Computed values

Mn at the Σ7 (321)[-111] symmetric tilt grain boundary in fcc Rh, 1.23 solute atoms per nm² by DFT (r2SCAN) (remark: this method missed its lab check) -> impurity segregation energy at its preferred segregation site, relative to its preferred site in bulk rhodium (negative if bound) -0.07 eV